* CoAl2O4 (cobalt aluminum oxide) in No. 227, Cu on the Co site, 1-in-8 replacement: DFT-r2SCAN (remark: doubtful: the moment doesn't fit the electron count, so bands are partly filled on this k-mesh) net spin magnetisation per cell 2.304 Bohr magnetons, highest spin moment of any atom 2.470 Bohr magnetons
* AgIn2, (101) thin film, ~9 Å thick, outermost In replaced by Mg: DFT-PBE (remark: doubtful) electronic density of states near the Fermi level (within about 0.2 eV) 0.346 states/eV per atom
* InScO3(10-10) slab in No. 194, slab thickness = 12.0 Å: DFT-PBE calculated E_gap 1.4 eV
* WMoS2Te2 in No. 6, 2D form, 2 layers thick: optB88-vdW (remark: doubtful) work function φ 4.2 eV
* GeSiO4(110) slab in No. 109, slab thickness = 8.6 Å: DFT-PBEsol E_vac − E_VBM 8.4 eV
* wurtzite InSb in P63mc, (10-10) surface, 16.1 Å film: DFT-HSE06 E_vac − E_VBM 4.9 eV; vs measured: InSb (F-43m): ionisation energy = 4.9 eV
* Ti3Ta3Al2C4 in No. 156: DFT-PBEsol formation enthalpy -0.8 eV per atom
* LaCu2Ge2(100) slab in No. 139, slab thickness = 8.5 Å: DFT-PBE electronic density of states near the Fermi level (within about 0.2 eV) 0.526 states/eV per atom
* rock-salt scandium arsenide in No. 225, neutral As interstitial, 32-atom host supercell: DFT-PBEsol displacement d_max of the most displaced host atom 0.285 Å
* In2GaN3 in P3m1, neutral In vacancy (site 1 of 4), 36-atom cell: DFT-PBE (remark: doubtful: the moment doesn't fit the electron count, so bands are partly filled on this k-mesh) net spin magnetisation per cell 2.806 Bohr magnetons, highest spin moment of any atom 0.247 Bohr magnetons
* SnGe in No. 216, Al on the Sn site, 6.25% Al doping: DFT-PBEsol a-axis lattice constant 6.084 Å, average bond length at the dopant site (4 nearest neighbors) 2.502 Å, atomic volume change ΔΩ/Ω_0 -1.234 %
* SnSiGe2 in No. 156, P on the Ge site (site 5 of 6), 5.56% P doping: DFT-PBEsol a-axis lattice constant 4.134 Å, c-axis lattice parameter 20.12 Å, average bond length at the dopant site (4 nearest neighbors) 2.508 Å, atomic volume change ΔΩ/Ω_0 -0.243 %
* Li2MnCoAs2(001) slab in No. 115, slab thickness = 18.7 Å: DFT-r2SCAN magnetic moment 0.8 μB per atom
* MoN (molybdenum mononitride) in No. 194, neutral vacancy on the Mo sublattice (site 1 of 2), nitrogen-rich, 32 atoms/cell: rVV10 (remark: doubtful: it includes the strain energy of another functional's geometry) formation energy E_f -0.8 eV
* Hf2Zr2N3 in R3m, neutral N vacancy (next to 6 Zr), under -0.8% of biaxial strain in the (0001) plane (on the ordered crystal's own axes), 28-atom cell: DFT-PBE (remark: doubtful) electronic density of states near the Fermi level (within about 0.4 eV) 0.440 states/eV per atom
* Janus SnSSe in No. 156, 2D form, number of layers: 1: PBE0@PBE (remark: doubtful) E_vac − E_VBM 7.2 eV